Simulation summary

tetragonal Cs₂K₃NaO₂Te (space group P4̄m2, tetragonal) / r²SCAN / effective mass of electrons: 0.42 mₑ